[DFT (r2SCAN)] Nb2Zn3Ga3 [Pmmm]: Vzz at the Nb nucleus = -1.23 ×10²¹ V/m², niobium electric field gradient (EFG) asymmetry parameter = 0.69, size of the Nb NMR quadrupolar coupling CQ = 9.51 MHz, highest NQR transition frequency for Nb = 1.52 MHz
[DFT (r2SCAN)] La2SnSi2 [P4/mbm]: Vzz at the Si nucleus = -3.61 ×10²¹ V/m², silicon electric field gradient (EFG) asymmetry parameter = 0.56